Simulation summary

Crystal & Space group & Case & Theory & Remark & Result \\
\hline
Cr-Ir compound CrIr5 & Cmmm & spins up-up-down & PBEsol & - & magnetization M 0.0 μB per atom \\
Cd2MgSeTe2 & Immm & - & PBEsol & - & electronic DOS in a window of about ±0.2 eV centered on the Fermi energy 0.288 states/eV per atom \\
C3H9BrSn & P2_1/m & - & PBE0 & - & calculated min. direct gap 6.448 eV \\
lanthanum aluminum silicide (LaAl2Si2) & P-3m1 & - & HSE06 & doubtful: it includes the strain energy of another functional's geometry & heat of formation -0.5 eV/atom \\